First-principles data

Calculations on Li3Ga7N8 (Pmc2_1) with the study of doping limits (r2SCAN, against HSE06's band edges) yield a p-type doping limit above the VBM of 1.05 eV, an n-type doping limit (E_CBM − EF) of 0.15 eV and a min(n-type doping limit below CBM, p-type doping limit above VBM) of 0.15 eV.
With the study of doping limits (r2SCAN, against HSE06's band edges), we obtain for Ga3O3N (R-3m) a p-type doping limit above the VBM of 2.76 eV and an n-type doping limit (E_CBM − EF) of -0.11 eV.
With the study of doping limits (r2SCAN+rVV10, against HSE06's band edges), we obtain for NaMgGeSe3 (C2/m) a p-type doping limit above the VBM of 1.12 eV, an n-type doping limit (E_CBM − EF) of 1.30 eV and a min(n-type doping limit below CBM, p-type doping limit above VBM) of 1.12 eV.
Calculations on ordered PtAs0.5P1.5 (P2_1) with the study of doping limits (r2SCAN, against HSE06's band edges) yield a p-type doping limit above the VBM of -0.97 eV and an n-type doping limit (E_CBM − EF) of -0.76 eV.
With the study of doping limits (r2SCAN+rVV10, against HSE06's band edges), we obtain for PbSeO4 (C2/c) a p-type doping limit above the VBM of 1.02 eV.
Calculations on TiSi2O6 (C2/c) with the study of doping limits (r2SCAN, against HSE06's band edges) yield a p-type doping limit above the VBM of 1.35 eV and an n-type doping limit (E_CBM − EF) of -1.03 eV.
With the study of doping limits (r2SCAN, against HSE06's band edges), we obtain for ordered CuGaAl2Te0.5S4.5 (P1) a p-type doping limit above the VBM of 1.13 eV, an n-type doping limit (E_CBM − EF) of 0.92 eV and a min(n-type doping limit below CBM, p-type doping limit above VBM) of 0.92 eV.
With the study of doping limits (r2SCAN+rVV10, against HSE06's band edges), we obtain for TlSbO3 (R-3) a p-type doping limit above the VBM of 0.31 eV and an n-type doping limit (E_CBM − EF) of 0.28 eV.
Calculations on Ta2O5 (I4_1/amd) with the study of doping limits (r2SCAN, against HSE06's band edges) yield a p-type doping limit above the VBM of 1.51 eV and an n-type doping limit (E_CBM − EF) of -0.79 eV.
Calculations on ZnSc4In2SnS12 (P2_1) with the study of doping limits (r2SCAN, against HSE06's band edges) yield a p-type doping limit above the VBM of 1.30 eV, an n-type doping limit (E_CBM − EF) of 0.98 eV and a min(n-type doping limit below CBM, p-type doping limit above VBM) of 0.98 eV.
Calculations on ordered In0.5Ga0.5S (P2_1/m) with the study of doping limits (r2SCAN+rVV10, against HSE06's band edges) yield a p-type doping limit above the VBM of -0.03 eV, an n-type doping limit (E_CBM − EF) of -0.25 eV and a larger of the n-type and p-type doping limits of -0.03 eV.
Calculations on PbHf2GeO8 (I-42m) with the study of doping limits (r2SCAN, against HSE06's band edges) yield a p-type doping limit above the VBM of 1.34 eV and an n-type doping limit (E_CBM − EF) of -0.51 eV.
Calculations on La2CdNiO6 (P2_1/c) with the study of doping limits (r2SCAN, against HSE06's band edges) yield a p-type doping limit above the VBM of 0.59 eV, an n-type doping limit (E_CBM − EF) of 0.58 eV and a min(n-type doping limit below CBM, p-type doping limit above VBM) of 0.58 eV.
With the study of doping limits (r2SCAN, against HSE06's band edges), we obtain for ordered In0.5Al0.5S (C2/c) a p-type doping limit above the VBM of 0.99 eV.
With the study of doping limits (r2SCAN, against HSE06's band edges), we obtain for BiOsSe (P2_1/c) a p-type doping limit above the VBM of -0.02 eV and an n-type doping limit (E_CBM − EF) of -0.15 eV.
With the study of doping limits (r2SCAN, against HSE06's band edges), we obtain for ThAl4C4 (I4/m) a p-type doping limit above the VBM of 0.26 eV.
With the study of doping limits (r2SCAN, against HSE06's band edges), we obtain for Al4Si2C5 (P2_1/c) a p-type doping limit above the VBM of 0.87 eV, an n-type doping limit (E_CBM − EF) of 0.49 eV and a min(n-type doping limit below CBM, p-type doping limit above VBM) of 0.49 eV.
With the study of doping limits (r2SCAN+rVV10, against HSE06's band edges), we obtain for InSe (P-3m1) a p-type doping limit above the VBM of -0.50 eV.
Calculations on CuPS2 (C2/c) with the study of doping limits (r2SCAN+rVV10, against HSE06's band edges) yield a p-type doping limit above the VBM of -0.74 eV and an n-type doping limit (E_CBM − EF) of 0.97 eV.
With the study of doping limits (r2SCAN, against HSE06's band edges), we obtain for La2Bi4Al3Ir3O18 (P-3) a p-type doping limit above the VBM of -0.33 eV and an n-type doping limit (E_CBM − EF) of 2.36 eV.
Calculations on Zn3BeO4 (Pmn2_1) with the study of doping limits (r2SCAN+rVV10, against HSE06's band edges) yield a p-type doping limit above the VBM of 0.10 eV and an n-type doping limit (E_CBM − EF) of -0.92 eV.
Calculations on Zn4PSeSBr (I-4) with the study of doping limits (r2SCAN, against HSE06's band edges) yield a p-type doping limit above the VBM of 1.12 eV, an n-type doping limit (E_CBM − EF) of 1.02 eV and a min(n-type doping limit below CBM, p-type doping limit above VBM) of 1.02 eV.
Calculations on Hg2SiO4 (Fddd) with the study of doping limits (r2SCAN+rVV10, against HSE06's band edges) yield a p-type doping limit above the VBM of 0.51 eV, an n-type doping limit (E_CBM − EF) of -0.23 eV and a min(n-type doping limit below CBM, p-type doping limit above VBM) of -0.23 eV.
With the study of doping limits (r2SCAN, against HSE06's band edges), we obtain for MgP2 (P41212) a p-type doping limit above the VBM of 0.04 eV, an n-type doping limit (E_CBM − EF) of -0.26 eV and a larger of the n-type and p-type doping limits of 0.04 eV.
With the study of doping limits (r2SCAN, against HSE06's band edges), we obtain for Rb3Er2SbS6 (C2/m) a p-type doping limit above the VBM of 0.37 eV and an n-type doping limit (E_CBM − EF) of 1.94 eV.
With the study of doping limits (r2SCAN+rVV10, against HSE06's band edges), we obtain for Sb2AsSe2 (C2/m) a p-type doping limit above the VBM of -0.27 eV.
With the study of doping limits (r2SCAN+rVV10, against HSE06's band edges), we obtain for Cs2NiTe2 (Cmmm) a p-type doping limit above the VBM of -0.95 eV and an n-type doping limit (E_CBM − EF) of 0.49 eV.
With the study of doping limits (r2SCAN, against HSE06's band edges), we obtain for ordered AlSb0.125P0.875 (P3m1) a p-type doping limit above the VBM of -0.56 eV, an n-type doping limit (E_CBM − EF) of -0.58 eV and a larger of the n-type and p-type doping limits of -0.56 eV.
Calculations on InAs (R3m) with the study of doping limits (r2SCAN, against HSE06's band edges) yield a p-type doping limit above the VBM of -0.60 eV and an n-type doping limit (E_CBM − EF) of -1.29 eV.
With the study of doping limits (r2SCAN, against HSE06's band edges), we obtain for ordered Ge0.125Si0.875 (P6_3mc) a p-type doping limit above the VBM of -1.54 eV and an n-type doping limit (E_CBM − EF) of -1.22 eV.
Calculations on BiCuSnO2S (P4/nmm) with the study of doping limits (r2SCAN+rVV10, against HSE06's band edges) yield a p-type doping limit above the VBM of 0.30 eV and an n-type doping limit (E_CBM − EF) of 0.53 eV.
Calculations on CaBi2O6 (P-31m) with the study of doping limits (r2SCAN, against HSE06's band edges) yield a p-type doping limit above the VBM of 2.11 eV and an n-type doping limit (E_CBM − EF) of -0.94 eV.